Formula; Symmetry; Method; ΔE_hull [meV/atom]; Atomisation energy per atom [eV atom⁻¹]; Calculated density [g cm⁻³]
triclinic C7H12ClNO3S; P-1; r2SCAN+rVV10; 161; 4.41; 1.54